{"compound": "Te", "space_group": "Pm-3m", "system": "started as Pm-3m", "method": "DFT (LDA)", "density of states within about 0.4 eV of the Fermi energy [states/eV per atom]": 0.571}
{"compound": "Ru2Pd5Ge2Si2", "space_group": "P3m1", "method": "WC", "density of states within about 0.4 eV of the Fermi energy [states/eV per atom]": 0.496}
{"compound": "HfTi5N6", "space_group": "P-6m2", "method": "rSCAN", "density of states within about 0.4 eV of the Fermi energy [states/eV per atom]": 0.348}
{"compound": "AsNb3P2", "space_group": "Cm, no. 8", "system": "+0.75% (001) biaxial strain", "method": "DFT-PBE", "density of states within about 0.4 eV of the Fermi energy [states/eV per atom]": 0.293, "energy difference ΔE with respect to the unstrained lattice [meV per atom]": 1.603, "average in-plane normal stress (+ tensile, − compressive) [GPa]": 2.219}
{"compound": "W2Mo2Se3Te5", "space_group": "Pm", "system": "-0.75% biaxial strain in the (001) plane", "method": "r2SCAN+rVV10", "density of states within about 0.4 eV of the Fermi energy [states/eV per atom]": 0.244}
{"compound": "orthorhombic Ba2Cu3LaO7", "system": "+1.6% (001) biaxial strain, out-of-plane dimension fixed", "method": "WC", "remark": "doubtful", "density of states within about 0.4 eV of the Fermi energy [states/eV per atom]": 0.391}
{"compound": "L10 CoPd", "system": "NM calculation", "method": "DFT-PBE", "density of states within about 0.4 eV of the Fermi energy [states/eV per atom]": 2.438, "relative energy (reference: run with ferromagnetic initial moments) [meV per Co atom]": 435.0}
{"compound": "AsIn2N", "space_group": "P3m1, no. 156", "system": "+1.5% (0001) biaxial strain", "method": "DFT-PBE", "density of states within about 0.4 eV of the Fermi energy [states/eV per atom]": 0.144, "energy difference ΔE with respect to the unstrained lattice [meV per atom]": 3.093, "average in-plane normal stress (+ tensile, − compressive) [GPa]": 1.613}
{"compound": "NbSe8Sn3", "space_group": "P-6m2, no. 187", "system": "[11-20] axis strained by +2.4%, remaining dimensions unchanged", "method": "rev-vdW-DF2", "density of states within about 0.4 eV of the Fermi energy [states/eV per atom]": 0.466}
{"compound": "CuNiO2", "space_group": "Pmmm, no. 47", "method": "DFT (LDA)", "density of states within about 0.4 eV of the Fermi energy [states/eV per atom]": 0.910, "maximum local spin moment [μB]": 0.000}
{"compound": "TaZr2", "space_group": "P3m1, no. 156", "method": "optB88-vdW", "density of states within about 0.4 eV of the Fermi energy [states/eV per atom]": 1.484}
{"compound": "B2CrFe4Si", "space_group": "I4/mcm, no. 140", "system": "under 5 GPa pressure", "method": "DFT-r2SCAN", "density of states within about 0.4 eV of the Fermi energy [states/eV per atom]": 0.615, "spin polarization ratio near the Fermi energy [%]": -8.62, "maximum local spin moment [μB]": 1.955}
{"compound": "MoO5W", "space_group": "Fmm2, no. 42", "method": "DFT-PBEsol", "density of states within about 0.4 eV of the Fermi energy [states/eV per atom]": 0.406}
{"compound": "C2GeTi3 MAX phase", "method": "DFT-PBEsol", "density of states within about 0.4 eV of the Fermi energy [states/eV per atom]": 0.305}
{"compound": "NiAgIn", "space_group": "P3m1", "method": "DFT-PBE", "density of states within about 0.4 eV of the Fermi energy [states/eV per atom]": 0.499}
{"compound": "AuInCr4S8", "space_group": "F-43m", "system": "spins ferromagnetic", "method": "DFT-PBEsol", "density of states within about 0.4 eV of the Fermi energy [states/eV per atom]": 0.118, "spin polarization ratio near the Fermi energy [%]": 31.70, "maximum local spin moment [μB]": 2.609}